Computed values

GaAl2B3N6 in Cm by r2SCAN+D3(BJ) (remark: doubtful: it includes the strain energy of another functional's geometry) → formation energy per atom -0.86 eV per atom
WReS2Se2 in P3m1 by LDA (remark: doubtful: it includes the strain energy of another functional's geometry) → formation energy per atom -0.61 eV per atom
La2RuAlO6 in P4/mmm by GGA-PBE (remark: doubtful: it includes the strain energy of another functional's geometry) → formation energy per atom -2.77 eV per atom
Bi4SSe3I4 in Pm by LDA (remark: doubtful: it includes the strain energy of another functional's geometry) → formation energy per atom -0.59 eV per atom
PdAu6BiIn2 in P3m1 by GGA-PBE → formation energy per atom -0.07 eV per atom
ZnP3 in R-3m by GGA-PBE → formation energy per atom 0.04 eV per atom
CdFe2Al2O7 in C2/c by PBE+U → formation energy per atom -2.34 eV per atom
ordered Mo0.5W0.5S2 in P-3m1 by LDA (remark: doubtful: it includes the strain energy of another functional's geometry) → formation energy per atom -1.23 eV per atom